[PBEsol] indium aluminum arsenide InAl₂As₃ [Imm2, orthorhombic] (remark: without LO-TO splitting): highest optical phonon frequency at Γ = 351 1/cm
[PBE] CsTlBr3 [Pm-3m], on the lattice of CsTlCl3: mean NN distance = 3.023 Å, average of the 2 shortest interatomic distances from the Br site = 2.792 Å
[r2SCAN0+D4] sodium neodymium sulfide NaNdS₂ [R3̄m, rhombohedral], (0001) plane strained biaxially by -1%: largest on-site spin moment = 2.987 μB
[PBE] GaNbO4 [Pmc21]: enthalpy of formation = -2.3 eV per atom